harmonic transition-state theory on optB88-vdW//rev-vdW-DF2 predicts that the dissociation of adsorbed CNH into adsorbed CN and adsorbed H on the Si-terminated (011) surface of IrSi (b < a < c setting) precovered with 15.3 Si per nm² (A = 1.57 nm²) (remark: the same calculation in rev-vdW-DF2 missed its lab check on clean surfaces' barriers; the surface itself rearranges; the barrier may be far too high, as the path may not begin at the reactant's lowest pose; the layer is metastable) has a log10 of the reverse rate constant in s⁻¹ at 300 °C, per site at unit coverages of -1.8.
HSE06 hybrid DFT predicts that a Zr–Zn defect pair (ZrGa–ZnGa) in β-Ga2O3 (charge +1, spin 1/2, on the Ga site with 4 O at a mean 1.84 Å and the Ga site with 6 O at a mean 2.00 Å, about C1 symmetry, nucleus: Ga with 4 O at 1.81 to 1.90 Å, 1.9 Å from the atom with the most spin) has a ⁶⁹Ga quadrupole coupling constant of 29.8 MHz, a quadrupole asymmetry parameter of 0.73, an atomic spin population (Voronoi partitioning) of -0.005 electrons, a s-orbital spin population in the atom's PAW sphere of -0.004 electrons, a p-projected spin magnetization within the atom's PAW sphere of -0.008 electrons and an atomic d spin population ρd (PAW sphere) of 0.003 electrons.